First-principles data

compound  space group  case  method  conduction-band effective mass [m₀]
K2SnCl6  P21/c  +2.4% biaxial strain in the (010) plane  DFT-PBEsol  0.76